1. Ni(N2)(NO3)2 in Pc, monoclinic: r²SCAN+U+rVV10 (remark: the magnetic order is undecided) net magnetization 0.2 μB/atom
2. Ba3Ta3O10 in Cmmm: r²SCAN net magnetization 0.0 μB/atom
3. Co24Zn7GaN6 in R-3m, rhombohedral: r²SCAN (remark: the magnetic order is undecided) largest atom-resolved magnetic moment 1.53 μB, μ_0M 0.85 T, spin polarization ratio at the Fermi energy (absolute value) 41 %, energy of the lowest non-ferromagnetic order relative to the ferromagnetic state 0.0 meV per magnetic atom
4. BeAu2O3(OH)F in P2_1/m, monoclinic: r²SCAN+rVV10 calculated band gap 1.7 eV
5. NaLi5MgTe4 in Pmmn: HSE06 calculated band gap 3.4 eV
6. RbNaGe2O5 in P2_1/c, monoclinic: the Bethe-Salpeter equation (on r²SCAN's bands) BSE binding energy of the lowest singlet exciton 1.003 eV, E(first bright exciton) − E(S_1) 9 meV, E(first non-dark singlet) − E(S_1) 9 meV, total oscillator strength of the first bright excitonic transition 0.43 per nm³, oscillator strength of the first bright exciton along its strongest polarization direction 1.3 per nm³, energy of the lowest singlet exciton relative to the lowest triplet 246.5 meV
7. Cs2MgBr4 in Pnma: r²SCAN ε_∞ (r2SCAN) 2.70
8. monoclinic silver orthovanadate: HSE06 net magnetization 0.0 μB/atom
9. Na2CaAu3As3 in R-3c, rhombohedral: r²SCAN G-modulus 21 GPa, modulus of elasticity in tension 54 GPa
10. Ca4TiSn3O12 in P-1, triclinic: HSE06 calculated smallest direct gap 4.98 eV
11. copper peroxide in P2_1/c, monoclinic: r²SCAN+U+rVV10 formation energy from the elements -0.4 eV per atom
12. GaZr2AsS2 in P-4m2: r²SCAN formation energy from the elements -1.4 eV per atom